Calculated properties

rhodium tin germanide (Rh₂Sn₃Ge) (Fmm2); WC; calculated band gap: 0.0 eV
Cd2HgZn3Se6 (P3m1); optB86b-vdW; volume: 26 Å³/atom